monoclinic zirconium dioxide, carbon substituting for oxygen adjacent to germanium substituting for zirconium, charge -2, at a 4-fold site of O, C1 symmetry; RPBE at r2SCAN's lattice; bond length C-Ge (at the defect): 1.897 Å